First-principles data

Q: What does r2SCAN+rVV10 give for Y<sub>W</sub> in monoclinic wolframite-type CuWO<sub>4</sub> in P2/c (1 in every 4 substituted) (remark: not the ground state; doubtful: the moment doesn't fit the electron count, so bands are partly filled on this k-mesh)?
A: The total magnetization of the cell is 2.586 μ_B and the largest on-site spin moment is 0.960 μ_B.

Q: What does r²SCAN give for Sn<sub>Mn</sub> in monoclinic Li<sub>2</sub>MnBr<sub>5</sub> in Cm (1 in every 4 substituted) (remark: doubtful: the moment doesn't fit the electron count, so bands are partly filled on this k-mesh)?
A: The total magnetization of the cell is 4.332 μ_B and the largest on-site spin moment is 4.138 μ_B.

Task: estimate the PBEsol result for Pb<sub>Li</sub> in rhombohedral LiSc<sub>2</sub>NbO<sub>6</sub> in R3 (1 in every 4 substituted).
Answer: total magnetization of the cell 1 μ_B and largest on-site spin moment 0.283 μ_B

Q: What does r2SCAN+D3(BJ)-ATM give for neutral V<sub>In</sub> (next to 1 In, 2 S and 1 Se) in a sheet of ordered InSe<sub>0.5</sub>S<sub>0.5</sub> (32 atoms/cell)?
A: The total magnetization of the cell is 0.998 μ_B and the largest on-site spin moment is 0.134 μ_B.

Task: estimate the HSE06 result for neutral V<sub>Sr</sub> in trigonal SrInP in P3m1 (27 atoms/cell) (remark: doubtful).
Answer: total magnetization of the cell 0.250 μ_B and largest on-site spin moment 0.020 μ_B

Task: estimate the OFR2 result for Al<sub>Ge</sub> (site 2 of 2) in rhombohedral Ge<sub>2</sub>ZrTiO<sub>6</sub> in R3m (1 in every 6 substituted).
Answer: total magnetization of the cell 1 μ_B and largest on-site spin moment 0.231 μ_B

Q: What does optPBE-vdW give for Re<sub>Cu</sub> in monoclinic CuSiO<sub>3</sub> in P2<sub>1</sub>/m (1 in every 6 substituted) (remark: not the ground state; doubtful: the moment doesn't fit the electron count, so bands are partly filled on this k-mesh)?
A: The total magnetization of the cell is 6.763 μ_B and the largest on-site spin moment is 3.179 μ_B.

Q: What does mBEEF give for neutral Ga<sub>Se</sub> (site 1 of 3) in rhombohedral InGa<sub>3</sub>Se<sub>3</sub>S in R3m (32 atoms/cell) (remark: doubtful: the moment doesn't fit the electron count, so bands are partly filled on this k-mesh)?
A: The total magnetization of the cell is 0.778 μ_B and the largest on-site spin moment is 0.168 μ_B.